When the gas-phase reaction TaMe5 + NH3 → TaMe4(NH2) + CH4 is calculated with transition-state theory on PBE0-D3(BJ) (remark: not checked against measurements; the barrier from the reactants' complex may be much higher), the log10 of the rate per molecule in s⁻¹ at a co-reactant partial pressure of 100 Pa and 200 °C is -1.6, the log10 of the rate per molecule in s⁻¹ at a co-reactant partial pressure of 100 Pa and 300 °C is -0.9 and the log10 of the rate per molecule in s⁻¹ at a co-reactant partial pressure of 100 Pa and 400 °C is -0.4. We ran transition-state theory on ωB97M(2)//PBE0-D3(BJ) on the gas-phase reaction MoI4 + NH3 → MoI3(NH2) + HI (remark: not checked against measurements; the barrier from the reactants' complex may be much higher) and found that its log10 of the rate per molecule in s⁻¹ at a co-reactant partial pressure of 100 Pa and 200 °C is -6.2, its log10 of the rate per molecule in s⁻¹ at a co-reactant partial pressure of 100 Pa and 300 °C is -4.5 and its log10 of the rate per molecule in s⁻¹ at a co-reactant partial pressure of 100 Pa and 400 °C is -3.2. When the gas-phase reaction Zn(OiPr)2 + NH3 → Zn(NH2)(OiPr) + iPrOH is calculated with transition-state theory on ωB97M(2)//PBE0-D3(BJ) (remark: not checked against measurements; the saddle lies below the separated products; the reactants first form a complex; the barrier from the reactants' complex may be much higher), the log10 of the rate per molecule in s⁻¹ at a co-reactant partial pressure of 100 Pa and 200 °C is 1.8, the log10 of the rate per molecule in s⁻¹ at a co-reactant partial pressure of 100 Pa and 300 °C is 1.8 and the log10 of the rate per molecule in s⁻¹ at a co-reactant partial pressure of 100 Pa and 400 °C is 1.9. We ran transition-state theory on PBE0-D3(BJ) on the gas-phase reaction WO2Cl2 + SiH4 → WO2HCl + SiH3Cl (remark: not checked against measurements) and found that its log10 of the rate per molecule in s⁻¹ at a co-reactant partial pressure of 100 Pa and 200 °C is -7.8, its log10 of the rate per molecule in s⁻¹ at a co-reactant partial pressure of 100 Pa and 300 °C is -6.0 and its log10 of the rate per molecule in s⁻¹ at a co-reactant partial pressure of 100 Pa and 400 °C is -4.7. When the gas-phase reaction TaCl5 + H2 → TaHCl4 + HCl is calculated with transition-state theory on ωB97M-V//PBE0-D3(BJ) (remark: not checked against measurements), the log10 of the rate per molecule in s⁻¹ at a co-reactant partial pressure of 100 Pa and 200 °C is -8.7, the log10 of the rate per molecule in s⁻¹ at a co-reactant partial pressure of 100 Pa and 300 °C is -6.4 and the log10 of the rate per molecule in s⁻¹ at a co-reactant partial pressure of 100 Pa and 400 °C is -4.8. When the gas-phase reaction MoO2Cl2 + SiH4 → MoO2HCl + SiH3Cl is calculated with transition-state theory on r²SCAN-D4//PBE0-D3(BJ) (remark: not checked against measurements), the log10 of the rate per molecule in s⁻¹ at a co-reactant partial pressure of 100 Pa and 200 °C is -8.8, the log10 of the rate per molecule in s⁻¹ at a co-reactant partial pressure of 100 Pa and 300 °C is -6.8 and the log10 of the rate per molecule in s⁻¹ at a co-reactant partial pressure of 100 Pa and 400 °C is -5.3. We ran transition-state theory on CCSD(T)//ωB97M-V on the gas-phase reaction RuCpEt(CO)2 + SiH4 → RuCpH(CO)2 + SiH3Et (remark: not checked against measurements; oxidative addition wasn't searched) and found that its log10 of the rate per molecule in s⁻¹ at a co-reactant partial pressure of 100 Pa and 200 °C is -32.4, its log10 of the rate per molecule in s⁻¹ at a co-reactant partial pressure of 100 Pa and 300 °C is -26.3 and its log10 of the rate per molecule in s⁻¹ at a co-reactant partial pressure of 100 Pa and 400 °C is -22.0. We ran transition-state theory on PBE0-D3(BJ) on the gas-phase reaction Pd(hfac)2 + HF → PdF(hfac) + Hhfac (hfac: hexafluoroacetylacetonato) (remark: not checked against measurements; the saddle lies below the separated products; the barrier from the reactants' complex may be much higher) and found that its log10 of the rate per molecule in s⁻¹ at a co-reactant partial pressure of 100 Pa and 200 °C is -8.2, its log10 of the rate per molecule in s⁻¹ at a co-reactant partial pressure of 100 Pa and 300 °C is -4.9 and its log10 of the rate per molecule in s⁻¹ at a co-reactant partial pressure of 100 Pa and 400 °C is -2.5. We ran transition-state theory on ωB97M(2)//ωB97M-V on the gas-phase reaction Ga(OtBu)3 + HF → GaF(OtBu)2 + tBuOH (remark: not checked against measurements; the saddle lies below the separated products; the reactants first form a complex; the barrier from the reactants' complex may be much higher) and found that its log10 of the rate per molecule in s⁻¹ at a co-reactant partial pressure of 100 Pa and 400 °C is 6.3. When the gas-phase reaction Si5H12 + HF → Si(SiH3)3F + SiH4 is calculated with transition-state theory on ωB97M(2)//PBE0-D3(BJ) (remark: not checked against measurements; the barrier from the reactants' complex may be much higher), the log10 of the rate per molecule in s⁻¹ at a co-reactant partial pressure of 100 Pa and 200 °C is -15.3, the log10 of the rate per molecule in s⁻¹ at a co-reactant partial pressure of 100 Pa and 300 °C is -11.9 and the log10 of the rate per molecule in s⁻¹ at a co-reactant partial pressure of 100 Pa and 400 °C is -9.4. We ran transition-state theory on r²SCAN-D4//PBE0-D3(BJ) on the gas-phase reaction Fe(iPr-amd)2 + NH3 → Fe(NH2)(iPr-amd) + HiPr-amd (iPr-amd: N,N'-diisopropylacetamidinato) (remark: not checked against measurements; the saddle lies below the separated products; the reactants first form a complex; the barrier from the reactants' complex may be much higher) and found that its log10 of the rate per molecule in s⁻¹ at a co-reactant partial pressure of 100 Pa and 200 °C is 1.3, its log10 of the rate per molecule in s⁻¹ at a co-reactant partial pressure of 100 Pa and 300 °C is 3.0 and its log10 of the rate per molecule in s⁻¹ at a co-reactant partial pressure of 100 Pa and 400 °C is 3.4. When the gas-phase reaction Ga(NEt2)3 + NH3 → Ga(NH2)(NEt2)2 + HNEt2 is calculated with transition-state theory on PBE0-D3(BJ) (remark: not checked against measurements; the saddle lies below the separated products; the reactants first form a complex; the barrier from the reactants' complex may be much higher), the log10 of the rate per molecule in s⁻¹ at a co-reactant partial pressure of 100 Pa and 200 °C is 2.8, the log10 of the rate per molecule in s⁻¹ at a co-reactant partial pressure of 100 Pa and 300 °C is 2.6 and the log10 of the rate per molecule in s⁻¹ at a co-reactant partial pressure of 100 Pa and 400 °C is 2.5.